DFT results

We ran DFT (r2SCAN) on Mg2Pt13Ag5 (001) (#12) and found that its ΔE_ads of undissociated H2O at the r²SCAN level is -0.34 eV.

When VIr4Be3 (100) (#59) is calculated with DFT (r2SCAN), the surface formation energy is 3.01 J m⁻².

We ran DFT (r2SCAN) on LiBeVO4 (I-4) and found that its magnetization M is 0.00 μB/atom.

When the Hf_Ga defect in GaP2O2N3 (#55) is calculated with the study of a defect in HSE06 (with r²SCAN's lattice and size correction), the HSE06 hafnium donor ionization energy is 1.11 eV, the HSE06 defect acceptor level above the VBM is 3.45 eV and the HSE06 trap depth of the deepest defect level, relative to the nearest band edge is 1.11 eV.

We ran DFT (r2SCAN) on RbTa2O5F (#119) and found that its crystallographic density D_x is 6.27 g/cc, its energy relative to competing phases is -1 meV atom⁻¹ and its cohesive energy per atom is 6.63 eV per atom.

We ran DFT (r2SCAN) on Ca7Ag24ZnF48 (#35) and found that its volume is 15.4 Å³ per atom.

We ran r²SCAN+rVV10 on the (11-1) surface of ZrTiO4 (P2/c) and found that its VBM depth below vacuum is 7.52 eV.

When Pt3Be (#221) is calculated with DFT (r2SCAN), the magnetization M is 0.00 μB/atom.